r²SCAN predicts that InPaN2 in R3m has a volume of 19.6 Å³/atom.
r²SCAN gives orthorhombic Ta3Ti2HfYN10 in Amm2 a volume of 12.2 Å³/atom.
r2SCANh predicts that NiAl$_{6}$TiO$_{12}$ in R-3 has a volume of 8.8 Å³/atom.
r2SCAN+rVV10 gives CsC7Bi3 in P-6 a volume of 23.3 Å³/atom.